Computed values

With ωB97X-D3(BJ), we obtain for gaseous RuHCl3⁻ (doublet, anion of: trichlorohydridoruthenium) (remark: a ground state's spin is unsure) a Hirshfeld charge on Ru of 0.26 e, a Hirshfeld charge on H of -0.09 e, a lowest Cl Hirshfeld atomic charge of -0.41 e, a highest q<sub>Hirshfeld</sub> among the Cl atoms of -0.34 e, a net Hirshfeld spin population at the Ru site of 0.82 and a net Hirshfeld spin population at the H site of -0.01.
Calculations on CH<sub>3</sub>CHCHC(CH<sub>3</sub>)O* → CH<sub>3</sub>CCHC(CH<sub>3</sub>)O* + H* on the Al-terminated θ-CuAl<sub>2</sub>(001) surface with harmonic transition-state theory on r²SCAN+rVV10//rev-vdW-DF2 (remark: the same calculation in rev-vdW-DF2 missed its lab check on barriers) yield a lg(k<sub>fwd</sub>/s⁻¹) at 200 °C of 0.1, a lg(k<sub>fwd</sub>/s⁻¹) at 300 °C of 2.3, a lg(k<sub>fwd</sub>/s⁻¹) at 400 °C of 3.9, a log10 of the site-normalized backward rate constant in s⁻¹ at unit coverages, 300 °C of 5.0 and a log10 of the reaction probability per gas-surface collision at 300 °C of 0.0.
With a collision-limit estimate on ωB97M-V//PBE0-D3(BJ) with Lindemann falloff, we obtain for the gas-phase reaction AlH3(N(CH3)3) → AlH3 + N(CH3)3 (remark: not checked against measurements) a log10 of the upper-bound first-order rate constant (s⁻¹) at 300 °C under 100 Pa of N<sub>2</sub> of 4.2.
Calculations on a 5-layer WS<sub>2</sub> slab with the stacking sequence AbA BcB AbA BcB AbA (sites lettered from the bottom, anions in capitals) with DFT-LDA (remark: not checked against measurements) yield an interlayer distance between the facing atomic planes of layers 1 and 2 from the bottom of 2.936 Å, an interlayer distance between the facing atomic planes of layers 2 and 3 from the bottom of 2.944 Å, an interlayer distance between the facing atomic planes of layers 3 and 4 from the bottom of 2.944 Å and an interlayer distance between the facing atomic planes of layers 4 and 5 from the bottom of 2.936 Å.